Simulation summary

rev-vdW-DF2 run on ScZrP2 (space group P4/mmm) finished: theoretical bandgap energy = 0.00 eV
TM run on MgHfPtZn (space group F-43m), -0.75% biaxial strain in the (001) plane finished: theoretical bandgap energy = 0.00 eV
GGA-PBEsol run on TaNb2Ge6 (space group C222) (remark: without LO-TO splitting) finished: ω_max(Γ) = 266 cm-1
r²SCAN+D3(BJ) run on NbYMg2O6 (space group R3), in the unit cell of Mg2ScNbO6 finished: one-third of the trace of the high-frequency dielectric tensor = 4.051, n∞ (orientational average) = 2.013, extraordinary minus ordinary refractive index = -0.049
HSE run on Al2In2P3As (space group P-4m2), in the unit cell of In2Ga2P3As (remark: without LO-TO splitting) finished: ω_max(Γ) = 426 cm-1
rVV10 run on Sn2ZrS5Se (space group P3m1), ε_biax = -1.6% in the (0001) plane (remark: without LO-TO splitting) finished: ω_max(Γ) = 337 cm-1
r²SCAN+D3(BJ) run on bromine monochloride (BrCl) (space group Cmcm), ε_biax = +0.5% in the (100) plane (remark: doubtful: it relaxed to a cell whose proportions differ from the given one's by over 8%; without LO-TO splitting) finished: ω_max(Γ) = 278 cm-1
r²SCAN run on YLiSTe (space group P3m1) finished: one-third of the trace of the high-frequency dielectric tensor = 5.583, n∞ (orientational average) = 2.363, extraordinary minus ordinary refractive index = -0.385